First-principles data

| compound | symmetry | functional | min. optical phonon freq. at Γ (imag. as negative) [cm⁻¹] |
|---|---|---|---|
| Co3Fe5 | R32, rhombohedral | PET-OMat-S (machine-learned potential) | 122.6 |